Calculated properties

Al3 Ga1 (No. 12), +3% (001) biaxial strain, out-of-plane dimension fixed by GGA-PBE → mean NN distance 2.878 Å, distance from aluminum to the closest atom in its first coordination shell 2.873 Å, maximum first-shell bond length around aluminum 3.024 Å
Ba1 Li4 Mg1 Si2 (No. 25), biaxial ε_∥ = -2.4%, (100) plane by r²SCAN → strain energy 6.540 meV/atom, avg. in-plane stress (+ = tension) -1.887 GPa
Ga2AlPAs2 (Cm), -2% biaxial strain in the (001) plane by GGA-PBEsol → m_e* 0.35 m_e
Se1 Te1 W1 (No. 164), ordering with P3̄m1 symmetry, 14% of pairs unlike by rev-vdW-DF2 → E_form -0.27 eV/atom